First-principles data

With GFN1-xTB (tight binding), we obtain for In3Al2P5 [Imm2] a Debye temperature from elastic constants of 323.7 K.